Simulation summary

Q: What does DFT-r2SCAN give for RaBaPt2P2 [P21]?
A: The density is 9.31 g/cm³, the energy above competing phases is 14 meV/atom, the cohesive energy is 4.78 eV/atom and the states at Fermi level is 0.32 per eV per atom.

Q: What does r2SCAN+rVV10 give for BaSrSnO4 [I4mm]?
A: The density is 6.24 g/cm³, the energy above competing phases is 15 meV/atom and the cohesive energy is 5.41 eV/atom.

Task: estimate the DFT-r2SCAN result for Cs2BeSiO4 [F-43m].
Answer: calculated band gap 6.2 eV

Q: What does DFT-r2SCAN give for ZrNi2P2 [I4/mmm]?
A: The formation energy is -0.9 eV/atom.

Task: estimate the r2SCAN+rVV10 result for CrSiO5 [Cmc21].
Answer: magnetic moment 0.0 μB/atom

Q: What does VASP (PBEsol), unrelaxed give for Ni3Ge containing 3% vanadium in place of germanium?
A: The antiphase boundary energy on the glide plane is 715 mJ/m², the antiphase boundary energy on the cross-slip plane is 521 mJ/m² and the change of the lattice constant by the solute is -0.114 %.

Task: estimate the DFT-r2SCAN result for CoSn [P6/mmm].
Answer: volume 17 Å³/atom

Task: estimate the r2SCAN+rVV10 result for the (213) face of CsTaN2 [I-42d] (remark: may be polar).
Answer: surface energy 1.8 J/m2